Calculated properties

Compound & Space group & Theory & Result \\
\hline
intermetallic TiVMn & Imma & GGA-PBEsol & magnetic moment per atom 0.00 μB per atom \\
BaLi₂MnO₈V₂ & P3̄ & r2SCAN+U & volume expansion on Li insertion, relative to the empty host 3.6 %; V_avg for 100% Li extraction 3.48 V; mean binding energy of lithium in the compound 3.48 eV atom⁻¹; decomposition energy after full lithium extraction (negative if stable) 5 meV/atom; hull distance of the fully Li-depleted structure 5 meV/atom \\
CsRaI3 & Cmcm & r2SCAN+rVV10 & ΔHf -1.90 eV atom⁻¹ \\
Tl₂SnF₆ (thallium tin fluoride) & P3̄m1 & HSE & calculated band gap 5.35 eV \\
K2NiF4-type Ca₂O₄Si & I4/mmm & r²SCAN & magnetic moment per atom 0.00 μB per atom \\
MgNi₃InSe₂ (magnesium nickel indium selenide) & R3̄m & r²SCAN & largest atomic magnetic moment 0.33 Bohr magnetons; saturation magnetisation μ_0M_s 0.00 T; abs((N_↑ − N_↓)/(N_↑ + N_↓)) at EF 0.0 %; energy of the lowest non-ferromagnetic order relative to the ferromagnetic state -7 meV per magnetic atom \\
BaYO(BO3) & P-6m2 & r²SCAN & mass density 4.98 g/cc; energy above the convex hull of competing phases 53 meV/atom; atomisation energy per atom 6.67 eV atom⁻¹ \\
LiO₄SiY & P2₁/c & r²SCAN & mass density 4.01 g/cc; energy above the convex hull of competing phases 42 meV/atom; atomisation energy per atom 6.33 eV atom⁻¹ \\